DFT results

At the DFT (r2SCAN) level, ScGe₂SbS₅ [P3m1, No. 156] shows a theoretical smallest valence-to-conduction band gap at the same k-point of 0.970 eV.